Simulation summary

Co3PtSi4 [R3] | DFT (PBE) | volume per atom: 11.8 Å³ per atom